DFT results

LiCa2InO4 [P2/m, No. 10] by HSE06 -> computed bandgap 4.32 eV
K2PuCl5 [Pnma] by r2SCAN+rVV10 -> computed bandgap 0.93 eV
RbHC4O4Cl6 [C2/c, No. 15] by r2SCAN+rVV10 -> computed bandgap 4.64 eV
FeCoRhIr [Pmmm] by r²SCAN -> computed bandgap 0.00 eV
Ho4B6O15 [C2/c, No. 15] by HSE06 (remark: 4f levels left out) -> computed bandgap 7.31 eV
Ta3Nb4In [P4/mmm, No. 123] by r²SCAN -> computed bandgap 0.00 eV
Mg2ICl3 [P-3m1, No. 164] by r2SCAN+rVV10 -> computed bandgap 5.31 eV
ZrV2P [Cmcm, No. 63] by r²SCAN -> computed bandgap 0.00 eV